Computed values

Formula & Symmetry & Method & Remark & Formation energy [eV/atom] & experiment \\
\hline
tetragonal Ba2Zn7Tl & P-4m2 & DFT-PBEsol & - & -0.2 & - \\
NiPdSn8 & C222 & SevenNet-0 (machine-learned potential) & - & -0.2 & - \\
triclinic MgZn3Hg2S6 & P1 & DFT-PBEsol & - & -0.7 & - \\
orthorhombic Fe2PtAu3Ir2 & Pmmm & DFT-r2SCAN & - & 0.1 & - \\
tetragonal ordered PbHf0.5Ti0.5O3 & P4/mmm & DFT-PBEsol & - & -2.5 & - \\
Au3InSnBi & R3 & r2SCAN+rVV10 & doubtful: it includes the strain energy of another functional's geometry & 0.0 & - \\
Mn2GeSe4 & I-42m & DFT-HSE06 & doubtful: it includes the strain energy of another functional's geometry & -0.7 & - \\
rhombohedral Ta8Te3 & R-3m & MACE-MPA-0 (machine-learned potential) & doubtful: it includes the strain energy of another functional's geometry & 0.3 & - \\
trigonal AlGeTe3 & P-31m & DFT (LDA) & doubtful: it includes the strain energy of another functional's geometry & -0.2 & - \\
monoclinic ordered Mg0.25Cd0.75Se0.25Te0.75 & Cm & r2SCAN+D4 & doubtful: it includes the strain energy of another functional's geometry & -0.7 & - \\
rhombohedral Sb2Se3 & R-3c & WC & doubtful: it includes the strain energy of another functional's geometry & -0.2 & Sb2Se3 (phase not stated): formation enthalpy = -133 kJ/mol (298.15 K, derived from enthalpy of mixing at 935 K, liquid mixing calorimetry) \\
SrB6 & Pm-3m & MS0 & - & -0.5 & formation enthalpy = -50.4 kcal/mol (298 K) \\
orthorhombic Ti3TaNb2GeSi2 & Amm2 & PET-MAD-S 1.6 (machine-learned potential) & - & -0.7 & - \\
tetragonal Sc2Ru4GaTl & P4/mmm & DFT-r2SCAN & - & -0.2 & - \\
tetragonal SrPtIn6 & P4/mmm & AM05 & doubtful: it includes the strain energy of another functional's geometry & -0.3 & - \\
orthorhombic MnGa2BiO8 & Cmmm & TM & doubtful: it includes the strain energy of another functional's geometry & -1.5 & - \\